DFT results

According to r2SCAN, nickel-site aluminum in NiSi [Pnma, no. 62] (remark: not checked against measurements) has a solution energy (against bulk Al and bulk Ni) of 2.26 eV.